Calculated properties

According to r2SCAN with HSE06's shift, amorphous Si83B17 oxynitride with 60% N (remark: a learned potential made the glass) has a theoretical Tauc gap of 4.85 eV and a refractive index at 633 nm of 1.815.

At the r2SCAN with HSE06's shift level, a-Ta-Bi-Ti-O (cation ratio Ta:Bi:Ti = 58:34:8) (remark: a learned potential made the glass) shows a theoretical Tauc gap of 4.15 eV and a refractive index at 633 nm of 2.195.

According to r2SCAN with HSE06's shift, amorphous Si80Mg20 oxynitride with 16% N (remark: a learned potential made the glass) has a theoretical Tauc gap of 5.95 eV and a refractive index at 633 nm of 1.604.

According to r2SCAN with HSE06's shift, amorphous germanium-selenium (36 at.% Ge and 64 at.% Se) (remark: a learned potential made the glass; this method failed a lab check: Tauc gap, between like materials) has a theoretical Tauc gap of 1.45 eV.

According to r2SCAN with HSE06's shift, a-Zn-Ge-W-O (cation ratio Zn:Ge:W = 55:30:15) (remark: a learned potential made the glass) has a theoretical Tauc gap of 3.89 eV and a refractive index at 633 nm of 1.897.

According to r2SCAN with HSE06's shift, amorphous gallium-antimony-tellurium (21 at.% Ga, 39 at.% Sb and 40 at.% Te) (remark: a learned potential made the glass; this method failed a lab check: Tauc gap, between like materials) has a theoretical Tauc gap of 0.583 eV.

According to r2SCAN with HSE06's shift, amorphous Ti90Bi10 oxide (remark: a learned potential made the glass) has a theoretical Tauc gap of 3.82 eV and a refractive index at 633 nm of 2.443.

At the r2SCAN with HSE06's shift level, amorphous Ge46S49Te5 (remark: a learned potential made the glass; this method failed a lab check: Tauc gap, between like materials) shows a theoretical Tauc gap of 1.11 eV.

At the r2SCAN with HSE06's shift level, amorphous Ga25In15Se60 (remark: a learned potential made the glass; this method failed a lab check: Tauc gap, between like materials) shows a theoretical Tauc gap of 1.72 eV.

At the r2SCAN with HSE06's shift level, amorphous Sn50Ge25W20Si5 oxide (remark: a learned potential made the glass) shows a theoretical Tauc gap of 3.55 eV and a refractive index at 633 nm of 1.921.

According to r2SCAN with HSE06's shift, a-Si₂₀.₈Y₁₂.₅Al₈.₃O₂₉.₂N₂₉.₂ (remark: a learned potential made the glass) has a theoretical Tauc gap of 4.36 eV and a refractive index at 633 nm of 1.968.

At the r2SCAN with HSE06's shift level, amorphous Zn52Si28W20 oxide (remark: a learned potential made the glass) shows a theoretical Tauc gap of 4.38 eV and a refractive index at 633 nm of 1.814.

According to r2SCAN with HSE06's shift, amorphous gallium-germanium-tellurium-selenium (27 at.% Ga, 5 at.% Ge, 47 at.% Te and 21 at.% Se) (remark: a learned potential made the glass; this method failed a lab check: Tauc gap, between like materials) has a theoretical Tauc gap of 0.775 eV.

At the r2SCAN with HSE06's shift level, a-B-Si-Al-Ca-O (cation ratio B:Si:Al:Ca = 50:36:8:6) (remark: a learned potential made the glass) shows a theoretical Tauc gap of 7.54 eV and a refractive index at 633 nm of 1.481.

At the r2SCAN with HSE06's shift level, amorphous germanium-antimony-sulfur (16 at.% Ge, 34 at.% Sb and 50 at.% S) (remark: a learned potential made the glass; this method failed a lab check: Tauc gap, between like materials) shows a theoretical Tauc gap of 1.14 eV.

At the r2SCAN with HSE06's shift level, amorphous germanium-tellurium-selenium (25 at.% Ge, 27 at.% Te and 48 at.% Se) (remark: a learned potential made the glass; this method failed a lab check: Tauc gap, between like materials) shows a theoretical Tauc gap of 1.22 eV.